Computed values

r2SCAN+rVV10, averaged at 300 K gives tetragonal Ba₃SiO₅ in I4/mcm an avg. mh* of 1.34 m₀.